Calculated properties

Compound  Space group  Case  Theory  Remark  Result
bare monoclinic WO3(001)  -  ordered monolayer of the alcohol C10H5F17O (R-OH → RO* + H*, R = 1H,1H,2H,2H-perfluorodecyl, H* on a surface anion)  rev-vdW-DF2  not checked against measurements; a small difference, which magnifies errors; at one density or more, protons moved, so the layer isn't quite the equation's product  differential reaction energy per molecule from 1.84 to 3.69 molecules/nm² (negative = favorable) -1.9 eV
gas-phase electron-impact dissociative ionization RuClBr + e⁻ → Cl⁺ + RuBr + 2e⁻  -  -  PBE0-D3(BJ)//ωB97X-D3(BJ)  not checked against measurements  thermodynamic threshold (T = 0 K) 16.89 eV
cubic Cu  Fm3̄m, No. 225  free-standing (100) slab, 0.89 nm thick,, 5 atomic layers, 300 K, current along [011]  DFT-r2SCAN  not checked against measurements  G_ball/W 13.2 G₀/nm; Sharvin conductance per unit cross section G_Sh/A 1.14 ×10¹⁵ S/m²; area-normalized ballistic conductance relative to bulk 0.973; σ/σ_bulk (same constant τ) 0.886
single Ni atom on defective monolayer h-BN (free-standing, 4-atom vacancy: one N and its three first neighbours)  -  -  RPBE on r2SCAN+rVV10 geometries  not checked against measurements; leaving the opening costs more  ΔE‡ for passage through the sheet, relative to the landing site 0.09 eV